Calculated properties

Q: What does r²SCAN give for the (0001) surface of rhombohedral Nb2Ru3Ge2 [R3m] (remark: may be polar)?
A: The γ_surf is 1.81 J/m2.

Q: What does r²SCAN give for the (010) surface of orthorhombic Rh2CuZn3 [Cmmm] (remark: on (010), next to Rh)?
A: The DFT-r2SCAN reaction barrier for CH4 dissociation from the adsorbed molecular precursor is 0.90 eV, the dissociative adsorption barrier of gas-phase CH4 (r2SCAN) is 0.823 eV, the dissociative chemisorption energy of CH4 with fragments on neighbouring sites at the r²SCAN level is 0.35 eV and the r2SCAN saddle-point energy for CH4 dissociation is 0.82 eV.

Task: estimate the band alignment (HSE06, as a correction to r2SCAN+rVV10) result for the (1-11) surface of triclinic ZrWO4 [P-1] (against: TiO2).
Answer: HSE06 conduction band offset relative to rutile TiO2 1.25 eV, energy barrier for hole transfer from rutile-phase TiO2 calculated with HSE06 -3.10 eV and HSE06 barrier height min(Φe, Φh) from TiO2 (rutile) -3.10 eV

Task: estimate the r²SCAN result for tetragonal ZrCuGe2 [P4/nmm].
Answer: V/N 16.5 Å³/atom

Q: What does r²SCAN give for a neutral oxygen monovacancy (V_O) in tetragonal Ba2Nb5O9 [P4/mmm]?
A: The change in net spin moment caused by a single vacancy is 0.00 Bohr magnetons.

Q: What does r²SCAN give for Hg2Nb2O7 pyrochlore?
A: The modulus of rigidity is 75 GPa and the elastic modulus is 195 GPa.

Task: estimate the r²SCAN result for the (114) surface of tetragonal Ac2InTe [P4/mmm].
Answer: γ_surf 0.69 J/m2

Q: What does HSE06 give for monoclinic RbNb(PO4)2 [C2/m]?
A: The theoretical minimum direct band gap is 4.41 eV, the density is 3.10 g/cm3 and the formation energy ΔEcp relative to the most competing phases is -13 meV/atom.

Q: What does r²SCAN give for Zn5Al7 [Pmm2]?
A: The net magnetization is 0.00 Bohr magnetons per atom.

Task: estimate the HSE06 result for trigonal BaVTeO6 [P-31c].
Answer: theoretical minimum direct band gap 3.20 eV

Task: estimate the r²SCAN result for orthorhombic LiVN2 [Pna2_1].
Answer: bulk modulus B 87 GPa

Q: What does r²SCAN give for triclinic BiMoO4 [P-1]?
A: The V/N is 14.7 Å³/atom.

Task: estimate the r2SCAN+rVV10 result for Ca2BeAsP [C2/m].
Answer: modulus of rigidity 41 GPa and elastic modulus 101 GPa

Q: What does r²SCAN give for a neutral oxygen monovacancy (V_O) in anti-ThCr2Si2-type La2BiO2?
A: The change in net spin moment caused by a single vacancy is 0.00 Bohr magnetons.

Q: What does r²SCAN give for eitelite Na2Mg(CO3)2?
A: The density is 2.79 g/cm3, the formation energy ΔEcp relative to the most competing phases is -9 meV/atom and the cohesive energy (E_coh) is 5.31 eV per atom.
Experimentally, it has a density of 2.729 g/cm³ (288 K).

Task: estimate the r2SCAN+rVV10 result for the (001) surface of tetragonal TbBiO2Cl2 [P4/nmm] (remark: 4f levels left out).
Answer: IP 7.78 eV

Q: What does DD-r2SCANH with spin-orbit coupling give for tetragonal BaCuSeF [P4/nmm]?
A: The DD-r2SCANH minimum direct gap minus fundamental gap is 0.00 eV.

Q: What does the study of a defect (r2SCAN+rVV10, against HSE06's band edges) give for the fluorine interstitial (F_i) in monoclinic Sb3AsTe6 [P2_1/m]?
A: The mid-gap defect formation energy in the most favourable chemical-potential limit is 0.75 eV and the formation energy of the interstitial with the Fermi level at midgap, referenced to the pure element is -2.49 eV.

Q: What does r2SCAN+rVV10, against HSE06's band edges give for an arsenic substitutional on selenium (As_Se) in monoclinic Tl2Re3Se6 [C2/c]?
A: The depth ΔE of the deepest defect level from the closer of Ec and Ev is 0.60 eV, the acceptor level above the VBM is 0.60 eV, the defect capture barrier Eb (classical) is 0.83 eV and the peak position of the acceptor luminescence band is 0.76 eV.

Task: estimate the HSE06 result for monoclinic CuAlTeS [Cc].
Answer: theoretical minimum direct band gap 2.51 eV, theoretical SOC-corrected band gap 2.45 eV, density 4.56 g/cm3 and formation energy ΔEcp relative to the most competing phases 43 meV/atom

Task: estimate the r²SCAN result for the (112) surface of tetragonal TaCuGe2 [P4/nmm] (slab: large).
Answer: Ead of Cl using r²SCAN -1.76 eV

Task: estimate the r2SCAN+rVV10 result for cubic Sr19In8N7 [Fm-3m].
Answer: V/N 27.7 Å³/atom

Task: estimate the r²SCAN result for the (01-12) surface of rhombohedral Ca2RhZn3 [R-3m].
Answer: work function 2.97 eV

Task: estimate the G0W0 with spin-orbit coupling result for Aurivillius-phase SrBi2Ta2O9 [Cmc21].
Answer: theoretical electronic band gap 4.17 eV
Experiment gives SrBi2Ta2O9 (Cmc21) a band gap of 3.94 eV (photoconductivity).